When HfTa2Mo2C5 (C2/m, No. 12) is calculated with GGA-PBE, the electronic DOS in a window of about ±0.2 eV centered on the Fermi energy is 0.301 states/eV per atom.

We ran GGA-PBE on MnCoPdNi (Pmmm, No. 47) (biaxially strained by -3% in the (100) plane) and found that its electronic DOS in a window of about ±0.2 eV centered on the Fermi energy is 1.062 states/eV per atom, its average Fermi velocity is 2.662 10⁵ m/s, its largest local magnetic moment (spin contribution) is 3.334 μ_B, its energy difference ΔE with respect to the unstrained lattice is 15.28 meV atom⁻¹ and its direction-averaged in-plane stress σip (positive for tension) is -6.594 GPa.

When Pt2P (P4/nmm, No. 129) is calculated with GGA-PBE, the electronic DOS in a window of about ±0.2 eV centered on the Fermi energy is 0.668 states/eV per atom.

We ran GGA-PBE on B2 ZrRu (Pm-3m, No. 221) (biaxially strained by -1.2% in the (001) plane) and found that its electronic DOS in a window of about ±0.2 eV centered on the Fermi energy is 0.326 states/eV per atom, its average Fermi velocity is 6.539 10⁵ m/s, its energy difference ΔE with respect to the unstrained lattice is 5.817 meV atom⁻¹ and its direction-averaged in-plane stress σip (positive for tension) is -4.510 GPa.

When Nb4MoN5 (R-3m, No. 166) is calculated with PW91 (remark: doubtful), the electronic DOS in a window of about ±0.2 eV centered on the Fermi energy is 0.498 states/eV per atom.

When ordered NbAs0.5P0.5 (Imm2, No. 44) (uniaxial strain ε = +0.5% along [100]) is calculated with DFT-LDA (remark: doubtful), the electronic DOS in a window of about ±0.2 eV centered on the Fermi energy is 0.185 states/eV per atom.

When Co2NiAl (P-6m2) is calculated with GGA-PBE (remark: doubtful), the electronic DOS in a window of about ±0.2 eV centered on the Fermi energy is 1.204 states/eV per atom.

We ran optB86b-vdW on PdPb2 (I4/mcm, No. 140) and found that its electronic DOS in a window of about ±0.2 eV centered on the Fermi energy is 0.504 states/eV per atom.

When Mg2AgGe (F-43m, No. 216) is calculated with r2SCAN meta-GGA, the electronic DOS in a window of about ±0.2 eV centered on the Fermi energy is 0.448 states/eV per atom and the average Fermi velocity is 8.708 10⁵ m/s.

We ran DFT-LDA on V3PdCu3Mg (P4mm, No. 99) (biaxially strained by +2.4% in the (001) plane) (remark: doubtful: the average over energy may be far from the value at the Fermi level itself, and can even change the other way) and found that its electronic DOS in a window of about ±0.2 eV centered on the Fermi energy is 0.626 states/eV per atom.

We ran GGA-PBE on GaAl (R-3m) and found that its electronic DOS in a window of about ±0.2 eV centered on the Fermi energy is 0.405 states/eV per atom and its average Fermi velocity is 13.94 10⁵ m/s.

We ran GGA-PBE on ScCoGa5 (P4/mmm, No. 123) and found that its electronic DOS in a window of about ±0.2 eV centered on the Fermi energy is 0.306 states/eV per atom.

When Fe3Mn (Pm-3m, No. 221) is calculated with GGA-PBEsol (remark: doubtful), the electronic DOS in a window of about ±0.2 eV centered on the Fermi energy is 1.578 states/eV per atom, the average Fermi velocity is 2.979 10⁵ m/s, the Voigt–Reuss–Hill shear modulus is 174.6 GPa, the modulus of elasticity (Hill average) is 443.1 GPa, the C11 is 452.9 GPa and the C12 is 252.4 GPa.

When Au3Pd (Pmmn) (on the lattice of Au3In) is calculated with GGA-PBE, the electronic DOS in a window of about ±0.2 eV centered on the Fermi energy is 0.331 states/eV per atom.

When a two-dimensional crystal of VCl3 (biaxially strained in plane by +4.5%) is calculated with GGA-PBEsol, the electronic DOS in a window of about ±0.2 eV centered on the Fermi energy is 0.924 states/eV per atom, the degree of spin polarisation around EF is 100 %, the largest local magnetic moment (spin contribution) is 1.828 μ_B, the energy difference ΔE with respect to the unstrained lattice is 5.837 meV atom⁻¹ and the mean in-plane stress (σxx + σyy)/2 (negative in compression) is 0.619 N/m.

We ran r2SCAN meta-GGA on ZrRu3C (Pm-3m, No. 221) and found that its electronic DOS in a window of about ±0.2 eV centered on the Fermi energy is 0.288 states/eV per atom.

When ordered W0.5Mo0.5 (Cmmm, No. 65) is calculated with DFT-LDA, the electronic DOS in a window of about ±0.2 eV centered on the Fermi energy is 0.551 states/eV per atom and the average Fermi velocity is 7.582 10⁵ m/s.

We ran DFT-LDA on Pd3Sn (P-6m2, No. 187) and found that its electronic DOS in a window of about ±0.2 eV centered on the Fermi energy is 0.730 states/eV per atom and its average Fermi velocity is 3.828 10⁵ m/s.

When In2AlP2Sb (P3m1, No. 156) is calculated with GGA-PBEsol (remark: doubtful), the electronic DOS in a window of about ±0.2 eV centered on the Fermi energy is 0.052 states/eV per atom.

We ran GGA-PBEsol on Nb6HgSn (Pm-3, No. 200) (remark: doubtful: the k-mesh, or the interpolation on it, may be too coarse) and found that its electronic DOS in a window of about ±0.2 eV centered on the Fermi energy is 1.540 states/eV per atom.

We ran GGA-PBEsol on Th3B2C3 (P2/m) and found that its electronic DOS in a window of about ±0.2 eV centered on the Fermi energy is 0.373 states/eV per atom.

We ran GGA-PBEsol on Ag2MnGeTe4 (I-42m) (remark: not the ground state) and found that its electronic DOS in a window of about ±0.2 eV centered on the Fermi energy is 0.368 states/eV per atom, its degree of spin polarisation around EF is 25.72 % and its largest local magnetic moment (spin contribution) is 3.950 μ_B.

We ran DFT-LDA on TiVMoN3 (P3m1, No. 156) and found that its electronic DOS in a window of about ±0.2 eV centered on the Fermi energy is 0.533 states/eV per atom.

We ran rSCAN on TaWS2Se2 (P3m1) and found that its electronic DOS in a window of about ±0.2 eV centered on the Fermi energy is 0.409 states/eV per atom.

We ran GGA-PBEsol on TiTa (Cmmm, No. 65) (biaxially strained by +2% in the (001) plane) and found that its electronic DOS in a window of about ±0.2 eV centered on the Fermi energy is 1.733 states/eV per atom, its average Fermi velocity is 3.616 10⁵ m/s, its energy difference ΔE with respect to the unstrained lattice is 7.465 meV atom⁻¹ and its direction-averaged in-plane stress σip (positive for tension) is 3.471 GPa.

We ran GGA-PBE on BaLaRu2O6 (Fm-3m, No. 225) and found that its electronic DOS in a window of about ±0.2 eV centered on the Fermi energy is 0.580 states/eV per atom, its degree of spin polarisation around EF is -38.59 % and its largest local magnetic moment (spin contribution) is 1.112 μ_B.

We ran GGA-PBE on Sn5C3 (Pmm2) and found that its electronic DOS in a window of about ±0.2 eV centered on the Fermi energy is 0.166 states/eV per atom.

We ran rSCAN on Zr2SSe3 (P3m1) (remark: doubtful) and found that its electronic DOS in a window of about ±0.2 eV centered on the Fermi energy is 0.113 states/eV per atom.

When Hf5CN4 (I4/mmm, No. 139) is calculated with GGA-PBE, the electronic DOS in a window of about ±0.2 eV centered on the Fermi energy is 0.289 states/eV per atom.

We ran vdW-DF-C09 on GaSbTe3 (R3m, No. 160) (keeping the InSbTe3 lattice) and found that its electronic DOS in a window of about ±0.2 eV centered on the Fermi energy is 0.327 states/eV per atom.

We ran GGA-PBEsol on Sb2FeAlO6 (C2/m) and found that its electronic DOS in a window of about ±0.2 eV centered on the Fermi energy is 0.299 states/eV per atom and its degree of spin polarisation around EF is -63.23 %.

When RhNiAl2 (P4/mmm, No. 123) (biaxially strained by -2.4% in the (001) plane) is calculated with GGA-PBEsol, the electronic DOS in a window of about ±0.2 eV centered on the Fermi energy is 0.371 states/eV per atom, the average Fermi velocity is 5.280 10⁵ m/s, the energy difference ΔE with respect to the unstrained lattice is 8.791 meV atom⁻¹ and the direction-averaged in-plane stress σip (positive for tension) is -4.383 GPa.